Calculated properties

## orthorhombic TaNbAsP (Imm2, #44), under uniaxial strain of +1% in the [100] direction
PBE results
atomic volume: 16.8 Å³ per atom

## orthorhombic Ni6Ag2BiSb (Pmm2, #25)
r²SCAN results
atomic volume: 15.4 Å³ per atom

## tetragonal Pb2AlNbO6 (P4/mmm, #123)
MACE-MPA-0 (machine-learned potential) results
remark: without LO-TO splitting
highest Γ-point phonon frequency: 655 cm^-1

## tetragonal KVO2S (P4mm, #99)
PBEsol results
calculated VBM–CBM gap: 0.15 eV